| Compound | System | Functional | Remark | ¹⁷O C_Q [MHz] |
|---|---|---|---|---|
| amorphous-phase InGaZnO<sub>4</sub> | O atom (bonded to 2 Ga and 2 Zn; to 2 Ga and 1 Zn without the defect; 3.63 Å from the defect) at interstitial H (charge -1; as a hydroxyl; nearest metals Zn at 2.3 Å, In at 2.4 Å, Zn at 2.4 Å, Zn at 2.5 Å and Zn at 2.8 Å) | LAK on r2SCAN geometries | such values missed their lab check; a learned potential made the glass; it may ionize in a larger cell; metals trap two of the electrons, and in HSE06 such forms are almost never as stable as charge +1; includes a lasting rearrangement of the glass | 4.82 |